Computed values

an isolated Cu adatom on Cu(111) with 0.25 ML of Al substituted into the surface layer was studied in transition-state theory on RPBE with r2SCAN+rVV10's prefactor (remark: not checked against measurements; the added element's arrangement is assumed), where its hop frequency per pathway in the easiest direction at 25 °C equals 8.1e+10 s⁻¹.
Within transition-state theory on r2SCAN+rVV10, a single Cr adatom on clean TiN(100) (remark: this method missed its lab check on barriers; the program warned about an electronic state) is found to have a hop frequency per pathway in the easiest direction at 25 °C of 7.1e+07 s⁻¹, a hop frequency per pathway in the easiest direction at 100 °C of 5.9e+08 s⁻¹, a hop frequency per pathway in the easiest direction at 250 °C of 6.7e+09 s⁻¹ and a hop frequency per pathway in the easiest direction at 400 °C of 2.5e+10 s⁻¹.
Within transition-state theory on PBEsol with r2SCAN+rVV10's prefactor, an Ag monomer on Mo(110) (remark: the same calculation in r2SCAN+rVV10 missed its lab check on barriers) is found to have a hop frequency per pathway in the easiest direction at 25 °C of 3.9e+08 s⁻¹, a hop frequency per pathway in the easiest direction at 100 °C of 1.7e+09 s⁻¹, a hop frequency per pathway in the easiest direction at 250 °C of 9.4e+09 s⁻¹ and a hop frequency per pathway in the easiest direction at 400 °C of 2.4e+10 s⁻¹.
Within transition-state theory on PBEsol, a single F adatom on one-layer MoS<sub>2</sub> (remark: the same calculation in r2SCAN+rVV10 missed its lab check on barriers; the prefactor is assumed, and may be tenfold off) is found to have a hop frequency per pathway in the easiest direction at 25 °C of 2300 s⁻¹, a hop frequency per pathway in the easiest direction at 100 °C of 230000 s⁻¹, a hop frequency per pathway in the easiest direction at 250 °C of 4.6e+07 s⁻¹ and a hop frequency per pathway in the easiest direction at 400 °C of 9.3e+08 s⁻¹.
a Mo monomer on Pd(111) was studied in transition-state theory on PBEsol (remark: the same calculation in r2SCAN+rVV10 missed its lab check on barriers; functionals disagree on its spin; only a scale, as the barrier is under 3 kT), where its hop frequency per pathway in the easiest direction at 250 °C equals 4.4e+11 s⁻¹ and its hop frequency per pathway in the easiest direction at 400 °C equals 7.4e+11 s⁻¹.
a Mo monomer on Fe(110) was studied in transition-state theory on r2SCAN+rVV10 with RPBE's prefactor (remark: this method missed its lab check on barriers; functionals disagree on its spin), where its hop frequency per pathway in the easiest direction at 25 °C equals 8.6e+07 s⁻¹, its hop frequency per pathway in the easiest direction at 100 °C equals 5.5e+08 s⁻¹, its hop frequency per pathway in the easiest direction at 250 °C equals 4.6e+09 s⁻¹ and its hop frequency per pathway in the easiest direction at 400 °C equals 1.5e+10 s⁻¹.
Within transition-state theory on RPBE, a single Cu adatom on Co(0001) with Ni in a quarter of its top layer (remark: not checked against measurements; the added element's arrangement is assumed; only a scale, as the barrier is under 3 kT) is found to have a hop frequency per pathway in the easiest direction at 25 °C of 9.5e+10 s⁻¹, a hop frequency per pathway in the easiest direction at 100 °C of 1.7e+11 s⁻¹, a hop frequency per pathway in the easiest direction at 250 °C of 3.2e+11 s⁻¹ and a hop frequency per pathway in the easiest direction at 400 °C of 4.5e+11 s⁻¹.
Within transition-state theory on RPBE with r2SCAN+rVV10's prefactor, a N monomer on Ir(111) (remark: the same calculation in r2SCAN+rVV10 missed its lab check on barriers) is found to have a hop frequency per pathway in the easiest direction at 25 °C of 200 s⁻¹, a hop frequency per pathway in the easiest direction at 100 °C of 29000 s⁻¹, a hop frequency per pathway in the easiest direction at 250 °C of 8.3e+06 s⁻¹ and a hop frequency per pathway in the easiest direction at 400 °C of 1.9e+08 s⁻¹.
a lone Cu adatom on an octahedrally coordinated (1T) SnS<sub>2</sub> monolayer was studied in transition-state theory on HSE06//r2SCAN+rVV10 with r2SCAN+rVV10's prefactor (remark: the same calculation in r2SCAN+rVV10 missed its lab check on barriers; may depend on the cell and k-mesh), where its hop frequency per pathway in the easiest direction at 25 °C equals 100 s⁻¹, its hop frequency per pathway in the easiest direction at 100 °C equals 15000 s⁻¹, its hop frequency per pathway in the easiest direction at 250 °C equals 4.7e+06 s⁻¹ and its hop frequency per pathway in the easiest direction at 400 °C equals 1.1e+08 s⁻¹.
Within transition-state theory on PBEsol with r2SCAN+rVV10's prefactor, a single Si atom adsorbed on graphene (remark: the same calculation in r2SCAN+rVV10 missed its lab check on barriers; only a scale, as the barrier is under 3 kT) is found to have a hop frequency per pathway in the easiest direction at 25 °C of 4.5e+11 s⁻¹, a hop frequency per pathway in the easiest direction at 100 °C of 7.5e+11 s⁻¹, a hop frequency per pathway in the easiest direction at 250 °C of 1.4e+12 s⁻¹ and a hop frequency per pathway in the easiest direction at 400 °C of 1.9e+12 s⁻¹.
a single Co adatom on one layer of pseudomorphic Pd on Ru(0001) was studied in transition-state theory on PBEsol with r2SCAN+rVV10's prefactor (remark: not checked against measurements; the added element's arrangement is assumed; only a scale, as the barrier is under 3 kT), where its hop frequency per pathway in the easiest direction at 100 °C equals 1.2e+11 s⁻¹, its hop frequency per pathway in the easiest direction at 250 °C equals 2.7e+11 s⁻¹ and its hop frequency per pathway in the easiest direction at 400 °C equals 4.2e+11 s⁻¹.
isolated Co(ads) on biaxially strained Ni(111) (ε = −1.5%, compressive) was studied in transition-state theory on r2SCAN+rVV10 with RPBE's prefactor (remark: not checked against measurements; only a scale, as the barrier is under 3 kT), where its hop frequency per pathway in the easiest direction at 25 °C equals 2.1e+11 s⁻¹, its hop frequency per pathway in the easiest direction at 100 °C equals 3.5e+11 s⁻¹, its hop frequency per pathway in the easiest direction at 250 °C equals 6e+11 s⁻¹ and its hop frequency per pathway in the easiest direction at 400 °C equals 8.2e+11 s⁻¹.
a single Si adatom on θ-TaN(0001), with a full layer of NH in the places of the next N was studied in transition-state theory on rev-vdW-DF2 (remark: the same calculation in r2SCAN+rVV10 missed its lab check on barriers; an idealized termination; the prefactor is assumed, and may be tenfold off), where its hop frequency per pathway in the easiest direction at 25 °C equals 19 s⁻¹, its hop frequency per pathway in the easiest direction at 100 °C equals 4900 s⁻¹, its hop frequency per pathway in the easiest direction at 250 °C equals 3e+06 s⁻¹ and its hop frequency per pathway in the easiest direction at 400 °C equals 1.1e+08 s⁻¹.
Within transition-state theory on RPBE with r2SCAN+rVV10's prefactor, a single W adatom on a pseudomorphic Ta overlayer two atomic layers thick on W(110) (remark: not checked against measurements; the added element's arrangement is assumed) is found to have a hop frequency per pathway in the easiest direction at 25 °C of 15 s⁻¹, a hop frequency per pathway in the easiest direction at 100 °C of 2700 s⁻¹, a hop frequency per pathway in the easiest direction at 250 °C of 950000 s⁻¹ and a hop frequency per pathway in the easiest direction at 400 °C of 2.5e+07 s⁻¹.
a Ru monomer on Rh(110) was studied in transition-state theory on PBEsol (remark: the same calculation in r2SCAN+rVV10 missed its lab check on barriers; functionals disagree on its spin), where its hop frequency per pathway in the easiest direction at 25 °C equals 990 s⁻¹, its hop frequency per pathway in the easiest direction at 100 °C equals 68000 s⁻¹, its hop frequency per pathway in the easiest direction at 250 °C equals 8.3e+06 s⁻¹ and its hop frequency per pathway in the easiest direction at 400 °C equals 1.2e+08 s⁻¹.
Within transition-state theory on r2SCAN+rVV10, a Ta monomer on Pt(111) (remark: this method missed its lab check on barriers; the program warned about an electronic state) is found to have a hop frequency per pathway in the easiest direction at 25 °C of 2.3e+08 s⁻¹, a hop frequency per pathway in the easiest direction at 100 °C of 1.6e+09 s⁻¹, a hop frequency per pathway in the easiest direction at 250 °C of 1.4e+10 s⁻¹ and a hop frequency per pathway in the easiest direction at 400 °C of 4.7e+10 s⁻¹.